DFT results

At the WC level, an ordered CdSe0.5Te0.5(100) slab [P4/nmm] (8.3 Å film) shows an EA of 3.88 eV.

At the GGA-PBEsol level, a (110) film of CdZnTe2 (about 9 Å thick, with Se for the outermost Te) shows an EA of 4.21 eV.

According to r²SCAN, a 4H-SiC(10-10) slab (10.7 Å film, hydrogen-capped) has an EA of 2.23 eV.

According to HSEsol, a nanosheet of PbSiCS [R3m] (2 layers) (remark: doubtful) has an EA of 3.73 eV.

Experiment gives InN (P63mc) an electron affinity of 5.8 eV. According to vdW-DF-C09, the (10-10) surface of wurtzite InN [P63mc] (12.3 Å film) has an EA of 4.84 eV.

Measurements on GaAs (F-43m) find an electron affinity of 4.07 eV (p-type). According to DFT-LDA, a wurtzite GaAs(10-10) slab [P63mc] (14.0 Å film) has an EA of 4.34 eV.

At the DFT-LDA level, a β-Sn3N4(0001) slab (3.4 Å film) shows an EA of 5.20 eV.

At the optB88-vdW level, a nanosheet of Mo3SSe5 [Cm] (1 layer) (remark: doubtful) shows an EA of 3.78 eV.

According to GGA-PBEsol, an ordered MgSn0.5Si0.5N2(100) slab [I-4] (9.4 Å film) has an EA of 5.07 eV.

According to HSE06@PBE, the (010) surface of Si3Ge2Sn [Imm2] (6.0 Å film, hydrogen-capped) has an EA of 3.13 eV.

When SiO2 (phase not stated) is measured, the electron affinity is 0.9 eV. According to DFT-LDA, the (001) surface plane of low cristobalite (SiO2) (7.0 Å film) has an EA of 4.77 eV.

At the r²SCAN level, the (010) surface of TiSiO4 [Cmmm] (6.3 Å film) shows an EA of 6.21 eV.